Calculated properties

1. MnTiBa2Se6(10-10) surface (space group P-3m1, No. 164), 6.0 Å thick film: r2SCAN (remark: not the ground state) net magnetization 0.27 μ_B/atom